With DFT-r2SCAN, we obtain for VNiSi (space group No. 62) a maximum local magnetic moment of 1.34 μ_B, a saturation magnetization of 0.00 T, a magnitude of the spin polarization at the Fermi level of 0.00 % and a magnetic energy difference ΔE = E_other − EFM (lowest-energy other order) of -42 meV per magnetic atom.
Calculations on Sr3Ag4Ga4 (space group No. 71) (gap: HSE06, wavelength: 365, period: 100, width: 30, height: 150) with Meep, on r²SCAN yield a wire-grid polarizer extinction ratio at 365 nm of 8.8 dB and a wire grid polarizer transmission (365 nm) of 51 %.
Calculations on HfV2O6 (space group C2/m) with r²SCANh yield a computed band gap of 2.2 eV.
Calculations on CuSn2Sb3 (space group No. 156) with r²SCAN+rVV10 yield a net magnetic moment μ of 0.0 μ_B/atom.
With r²SCAN+rVV10, we obtain for Zn4BeS5 (space group No. 82) a net magnetic moment μ of 0.0 μ_B/atom.
With r²SCAN+U, Reuss's bound at 300 K, we obtain for NiGeF6 (space group No. 148) a r2SCAN+U Reuss bulk modulus BR at room temperature of 30.3 GPa.
Calculations on BaMg2Pb2 (space group P4/nmm) with DFT-r2SCAN yield an incompressibility of 37 GPa.
With r²SCAN+rVV10, we obtain for Hg3ZnS4(100) surface (space group No. 215) a specific surface energy of 0.3 J/m2.
Calculations on alpha-quartz SiO2 (space group P3221) with DFT-HSE06 yield a computed band gap of 7.8 eV. In the lab, SiO2 (P3221) shows a band gap of 8.9 eV (hexagonal, direct).
Calculations on SrGa2S4 (space group No. 66) with DFT-r2SCAN yield an εs of 9. Experiment gives SrGa2S4 (orthorhombic, Fddd) a static permittivity of 14.
Calculations on BiMgO3 (space group No. 14) with DFT-r2SCAN yield a formation energy per atom of -1.7 eV atom⁻¹.
Calculations on MgHgZn2Se4 (space group No. 121) with derived from AMSET without the carriers' screening of phonons (r²SCAN's bands fitted to HSE06's, with spin-orbit coupling), and from the phonons' Boltzmann equation (r²SCAN+rVV10) yield a peak n-type ZT at 900 K with the lattice thermal conductivity scaled from 300 K of 0.431.
Calculations on BaZn2O3 (space group No. 36) with r²SCAN+rVV10 yield a net magnetic moment μ of 0.0 μ_B/atom.
With DD-r²SCANH with spin-orbit coupling, we obtain for CuGa3P2Se2 (space group No. 115) a computed band gap of 1.5 eV.
With r²SCAN, for the best-conducting or the mean polarisation, we obtain for Lu4B3C4 (space group No. 12) (remark: above a zero of ε1 at 1.69 eV that is too damped to count) a lowest plasmon energy (best-conducting or mean polarization) of 18.86 eV.
With DFT-r2SCAN, we obtain for HfZr3O8 (space group No. 121) a density ρ of 7.14 g/cm³, a formation energy with respect to competing phases of 32 meV/atom and a cohesive energy of 7.57 eV atom⁻¹.
With DFT-r2SCAN, we obtain for Li3SbS4 (space group No. 31) a formation energy per atom of -1.0 eV atom⁻¹.
With DFT-r2SCAN, we obtain for GdCdSn(11-28) surface (space group No. 194) a workfunction of 4.0 eV.
Calculations on CrSbO4 (space group No. 65) (start: r²SCAN) with spin-polarised G₀W₀@r²SCAN (with r²SCAN+U's spin-orbit coupling added) yield an Eg (r²SCAN+G₀W₀+SOC) of 2.66 eV, a CBM spin splitting (G0W0+SOC, r²SCAN starting point) of 0.00 eV and a position of the lowest empty d state relative to the CBM from r²SCAN-based G₀W₀ with spin-orbit coupling of 0.02 eV.
Calculations on SmCuIn2 (space group No. 63) with r²SCAN, at 300 K with vibrations yield a V(300 K) from r2SCAN with phonon contributions of 22.29 Å³/atom.
Calculations on Li2CN2 (space group No. 139) with Boltzmann equation in r²SCAN yield a proportion of κL due to wave-like phonon tunnelling at room temperature (Boltzmann equation, r2SCAN) of 2.00 %, a ratio of κL in the most conductive direction to that in the least conductive at room temperature (Boltzmann transport, r²SCAN) of 1.14, a lattice contribution to the thermal conductivity along the least conducting axis at room temperature, calculated by solving the BTE with the r²SCAN functional of 14.07 W/(m·K), a mean relative spectral width of the phonon modes at room temperature from Boltzmann transport theory at the r²SCAN level of 1.70 % and an avg. lattice thermal conductivity (LTC) at room temperature with the r2SCAN meta-GGA of 15.36 W/(m·K).
Calculations on BiSb3Te6 (space group No. 160) (temperature: 300, bands: hse06, doping: 19) with Boltzmann transport with scattering in proportion to the density of states (r²SCAN's bands fitted to HSE06's, with spin-orbit coupling) yield a thermoelectric power for 10¹⁹ electrons/cm³ at room temperature in the DOS scattering model of -103 uV/K and a Seebeck coefficient α at nh = 10¹⁹ cm⁻³ and T = 300 K with relaxation time τ ∝ 1/DOS of 138 uV/K.
Calculations on Co4Be3B (space group P4/mmm) with DFT-PBEsol yield an elastic shear modulus of 140 GPa and a Young's modulus of elasticity of 351 GPa.
With DFT-r2SCAN, we obtain for LiBeSb (space group No. 186) an elastic shear modulus of 51 GPa and a Young's modulus of elasticity of 118 GPa.